Formula & Space group & Method & Result \\
\hline
C30H24N10O2 & P-1 & r²SCAN+rVV10 & first-neighbor distance r(H–O) 1.00 Å; first-neighbor distance r(H–N) 1.03 Å; first-neighbor distance r(C–H) 1.08 Å; first-neighbor distance r(C–N) 1.33 Å; first-neighbor distance r(C–O) 1.36 Å \\
KPdPuS3 & Cmcm & r²SCAN & first-neighbor distance r(Pd–S) 2.39 Å; first-neighbor distance r(Pu–S) 2.69 Å; first-neighbor distance r(K–S) 3.26 Å \\
ZrPdPt4 & Cmcm & r²SCAN & first-neighbor distance r(Zr–Pd) 2.78 Å; nearest-neighbour Pt–Pt distance 2.79 Å \\
La2YRh4Sb3 & P-4m2 & r²SCAN & first-neighbor distance r(Rh–Sb) 2.57 Å; first-neighbor distance r(Y–Rh) 2.75 Å; first-neighbor distance r(La–Sb) 3.36 Å \\
AcO9Pu2Rb3 & P-3m1 & r²SCAN & first-neighbor distance r(Pu–O) 2.01 Å; first-neighbor distance r(Ac–O) 2.46 Å; first-neighbor distance r(Rb–O) 3.07 Å \\
CuIn3Sc4 & P4/mmm & r²SCAN & first-neighbor distance r(Sc–Cu) 2.79 Å; first-neighbor distance r(Sc–In) 3.11 Å \\
PuI2F & R3m & r²SCAN+rVV10 & first-neighbor distance r(Pu–F) 2.42 Å; first-neighbor distance r(I–F) 3.25 Å; first-neighbor distance r(Pu–I) 3.26 Å \\
Li2SrNpCl8 & P2/m & r²SCAN+U & first-neighbor distance r(Li–Cl) 2.38 Å; first-neighbor distance r(Np–Cl) 2.56 Å; first-neighbor distance r(Sr–Cl) 2.82 Å \\